DFT results

PBEsol predicts that the As_{Se} defect in Ga2SSeTe (Cc, No. 9) (1 in 6) has a substitution energy of 1.57 eV.

SOGGA gives Cd substituting for Au in Y3Ru2Au (P4/mmm) (1 in 4) (remark: doubtful: it includes the strain energy of another functional's geometry) a substitution energy of 0.98 eV.

SevenNet-0 (machine-learned potential) gives Y substituting for Ca (16-fold site) in Ca3Au2Ga7 (C2/m) (1 in 9) a substitution energy of -0.24 eV.

r2SCAN+D3(BJ)-ATM gives the As_{N} defect (next to 4 Al) in Al3Ga2N4P (I-4m2, No. 119) (1 in 20) a substitution energy of 4.12 eV.

PET-OMAD-S (machine-learned potential) predicts that Zn substituting for Al in ZrCuAl2 (P4/mmm) (1 in 16) has a substitution energy of 0.56 eV.

PET-OMat-S (machine-learned potential) gives the Mn_{Co} defect in InCoRhTi (I-4m2, No. 119) (1 in 8) a substitution energy of 0.30 eV.

HSE06 gives the Pd_{Au} defect in Al3AuSc2 (R-3m, No. 166) (1 in 8) a substitution energy of -0.83 eV.

HSE06 predicts that the Pb_{Ga} defect in GaIn2P2Sb (Imm2, No. 44) (1 in 5) has a substitution energy of 2.07 eV.

r2SCAN+rVV10 gives Na substituting for Zr in Be17Zr2 (R-3m) (1 in 4) a substitution energy of 4.10 eV.

MACE-MPA-0+D3(BJ) (machine-learned potential) gives the Cl_{Se} defect in HgAg2GeS2Se2 (Fmm2, No. 42) (1 in 8) a substitution energy of -0.60 eV.

OFR2 predicts that P substituting for N (site 1 of 2) in HfNb4MoN6 (R3) (1 in 24) (remark: doubtful: it includes the strain energy of another functional's geometry) has a substitution energy of 3.81 eV.

PBEsol predicts that a vanadium-for-Ti substitution (next to 1 Rh and 12 Ti) in RhTi5 (P4/mmm, No. 123) (1 in 20) has a substitution energy of 0.16 eV.

HSE06 predicts that F substituting for O in Y2Sc6O (Fm-3m) (1 in 4) (remark: doubtful: it includes the strain energy of another functional's geometry) has a substitution energy of 1.04 eV.

r2SCAN predicts that the As_{S} defect in VCuK2S4 (Fddd, No. 70) (1 in 16) has a substitution energy of 2.31 eV.

r2SCAN gives P substituting for Se (site 1 of 3) in ZrSn4S7Se3 (P3m1) (1 in 9) (remark: doubtful: it includes the strain energy of another functional's geometry) a substitution energy of 2.09 eV.

SevenNet-l3i5 (machine-learned potential) predicts that Sn substituting for Zr in 1T-ZrTe2 (P-3m1) (1 in 9) (remark: doubtful: it includes the strain energy of another functional's geometry) has a substitution energy of 2.29 eV.

PBEsol gives the Si_{Sn} defect in SnIr (P-3m1, No. 164) (1 in 18) a substitution energy of -0.85 eV.

r2SCAN+D3(BJ) predicts that the As_{Te} defect (site 1 of 2) in PtSnS3Te (Cm, No. 8) (1 in 4) has a substitution energy of 0.57 eV.

MACE-MPA-0 (machine-learned potential) predicts that Au substituting for Pd in SrMg4Pd2 (P42/mnm) (1 in 8) has a substitution energy of -0.09 eV.

rev-vdW-DF2 predicts that the Re_{In} defect in tetragonal silver indium disulfide (1 in 8) (remark: doubtful: it includes the strain energy of another functional's geometry) has a substitution energy of 2.79 eV.

r2SCAN predicts that the In_{Sr} defect in tetragonal strontium titanium oxide (1 in 8) (remark: doubtful: the cell's symmetry or starting geometry may have kept it from a lower structure) has a substitution energy of 6.17 eV.

r2SCAN predicts that the As_{Si} defect in Cu3SrSi2 (P6_3/mmc, No. 194) (1 in 12) has a substitution energy of -0.48 eV.

r2SCAN predicts that the Os_{Fe} defect in FeMnGe (Pmmn, No. 59) (1 in 8) has a substitution energy of 0.47 eV.

vdW-DF-cx predicts that the Ag_{Ni} defect (12-fold site) in InNi5P (P4/mmm, No. 123) (1 in 20) (remark: doubtful: it includes the strain energy of another functional's geometry) has a substitution energy of 0.80 eV.